With r²SCAN, we obtain for the (100) surface plane of Zn$_5$ReZr$_6$ (Cmmm, #65) a surface energy of 1.85 J/m2.
With r2SCAN+rVV10, we obtain for the (001) surface plane of InCaTe$_2$ (P4/mmm, #123) a surface energy of 0.37 J/m2.
Calculations on the (210) surface plane of HZO (HfZrO$_4$) (P2$_1$2$_1$2$_1$, #19) with r²SCAN yield a surface energy of 1.51 J/m2.
Calculations on the (11$\bar{2}$2) surface plane of Lu$_5$Si$_3$C (P6$_3$/mcm, #193) with r²SCAN yield a surface energy of 1.35 J/m2.